{"formula": "Rh2Au3Zn4", "sg": "P-3m1", "case": "(10-10) surface, 14.8 Å film", "xc": "vdW-DF3-opt1", "N(E) within ~0.2 eV of EF [states/eV per atom]": 0.351}
{"formula": "PtRu2Sc3", "sg": "P-3m1", "xc": "BEEF-vdW", "N(E) within ~0.4 eV of EF [states/eV per atom]": 0.438}